Simulation summary

Compound	Symmetry	Case	Functional	Remark	Surface formation energy [J/m2]
monoclinic AgZnF<sub>5</sub>	C2/c	(100) facet	DFT-r2SCAN	-	0.3
triclinic HfGeBr<sub>4</sub>Cl<sub>2</sub>	P1	(-211) facet	DFT-r2SCAN	-	0.1
Ag2InBTe4	I-4	(101) surface	DFT-r2SCAN	-	0.2
hexagonal Hf<sub>4</sub>GaSnC<sub>2</sub>	P-6m2	(10-10) facet	DFT-PBEsol	-	2.0
FeNiPt	Imm2	(110) surface	DFT-r2SCAN	-	1.9
orthorhombic NiGe<sub>4</sub>As<sub>2</sub>	Pnma	(210) facet, non-spin-polarized	DFT-r2SCAN	-	0.6
monoclinic Ti<sub>3</sub>SnO<sub>8</sub>	Pm	(101) facet	DFT-r2SCAN	-	0.8
monoclinic Ni<sub>2</sub>Te<sub>3</sub>O<sub>8</sub>	C2/c	(001) facet	DFT-r2SCAN	-	0.5
rhombohedral Mn<sub>2</sub>GaCr<sub>3</sub>Se<sub>8</sub>	R-3m	(0001) facet	DFT-r2SCAN	may be polar	0.6
AgGaS2	Pmc21	(010) surface	DFT-r2SCAN	-	0.2
beta-BiI	C2/m	(10-1) surface	r2SCAN+rVV10	-	0.1
triclinic BaLaNb<sub>2</sub>O<sub>3</sub>N<sub>3</sub>	P1	(011) facet	DFT-r2SCAN	-	1.3
hexagonal TaAlB<sub>4</sub>	P6/mmm	(0001) facet	DFT-r2SCAN	-	1.3
hexagonal BaAg<sub>4</sub>Al	P-6m2	(11-21) facet	DFT-r2SCAN	-	0.7
monoclinic CdZn<sub>3</sub>Sb<sub>8</sub>	C2	(11-3) facet	DFT-r2SCAN	may be polar	0.4
trigonal MgBe<sub>13</sub>Te<sub>14</sub>	P3	(41-50) facet	DFT-r2SCAN	-	0.4